Q: What does DFT (PBEsol) give for a Cu monomer on Pt(111) (no reaction with the surface) (remark: the same calculation in r2SCAN+rVV10 missed its lab check)?
A: The binding energy relative to the free atom (positive = bound) is 3.60 eV.

Task: estimate the HSE06+D3(BJ)//r²SCAN+rVV10 result for a single adatom of Ru on a one-layer-thick WSe2 sheet (no reaction with the surface) (remark: the same calculation in r2SCAN+rVV10 missed its lab check).
Answer: binding energy relative to the free atom (positive = bound) 2.15 eV